Calculated properties

derived from AMSET without the carriers' screening of phonons (r2SCAN's bands fitted to HSE06's, with spin-orbit coupling), and from the phonons' Boltzmann equation (r2SCAN) gives Sr2CeO4 (space group Pbam) a maximum n-type thermoelectric figure of merit at 900 K (κL scaled from 300 K) of 0.0167.
derived from AMSET without the carriers' screening of phonons (r2SCAN's bands fitted to HSE06's, with spin-orbit coupling), and from the phonons' Boltzmann equation (r2SCAN) predicts that rhombohedral BiCdO3 (space group No. 146) has a maximum n-type thermoelectric figure of merit at 900 K (κL scaled from 300 K) of 0.273.
derived from AMSET without the carriers' screening of phonons (r2SCAN's bands fitted to HSE06's, with spin-orbit coupling), and from the phonons' Boltzmann equation (r2SCAN+rVV10) predicts that tetragonal Bi2CdO2Se2 (space group No. 137) has a maximum n-type thermoelectric figure of merit at 900 K (κL scaled from 300 K) of 0.7.
derived from AMSET without the carriers' screening of phonons (r2SCAN's bands fitted to HSE06's, with spin-orbit coupling), and from the phonons' Boltzmann equation (r2SCAN) predicts that monoclinic Cu2ZnSiSe3S (space group No. 8) has a maximum n-type thermoelectric figure of merit at 900 K (κL scaled from 300 K) of 0.353.
derived from AMSET without the carriers' screening of phonons (r2SCAN's bands fitted to HSE06's, with spin-orbit coupling), and from the phonons' Boltzmann equation (r2SCAN) predicts that monoclinic Cu2Al2TeSe3 (space group No. 5) has a maximum n-type thermoelectric figure of merit at 900 K (κL scaled from 300 K) of 0.379.
derived from AMSET without the carriers' screening of phonons (r2SCAN's bands fitted to HSE06's, with spin-orbit coupling), and from the phonons' Boltzmann equation (r2SCAN) gives orthorhombic BaGe2O5 (space group No. 64) a maximum n-type thermoelectric figure of merit at 900 K (κL scaled from 300 K) of 0.104.
derived from AMSET without the carriers' screening of phonons (r2SCAN's bands fitted to HSE06's, with spin-orbit coupling), and from the phonons' Boltzmann equation (r2SCAN+U) gives scheelite-type BaWO4 (space group No. 88) a maximum n-type thermoelectric figure of merit at 900 K (κL scaled from 300 K) of 0.152.
derived from AMSET without the carriers' screening of phonons (r2SCAN's bands fitted to HSE06's, with spin-orbit coupling), and from the phonons' Boltzmann equation (r2SCAN+rVV10) gives tetragonal ordered Cd0.2Zn0.8Se (space group No. 119) a maximum n-type thermoelectric figure of merit at 900 K (κL scaled from 300 K) of 0.213.
derived from AMSET without the carriers' screening of phonons (r2SCAN's bands fitted to HSE06's, with spin-orbit coupling), and from the phonons' Boltzmann equation (r2SCAN) gives SrV2O6 (space group Pbcn) a maximum n-type thermoelectric figure of merit at 900 K (κL scaled from 300 K) of 0.1195.